formula	space group	case	functional	result
Ta2VRe2	I4/mmm	(001) surface	r2SCAN	work function 4.29 eV
molybdenum monoboride (MoB)	No. 11	(001) face	r2SCAN	work function 4.25 eV
stannite silver zinc tin sulfide	-	-	perturbation theory (r2SCAN)	electronic permittivity, as AMSET was given it 6.9
La₂Cu₂In	No. 127	-	r2SCAN	magnetic moment 0.00 μB per atom